DFT results

Formula; Space group; Theory; Remark; Formation energy [eV/atom]
tetragonal Ag2LiPO4; I-4; LDA; doubtful: it includes the strain energy of another functional's geometry; -1.7
orthorhombic Cu2SiSeTe2; Cmc2_1; LDA; doubtful: it includes the strain energy of another functional's geometry; -0.1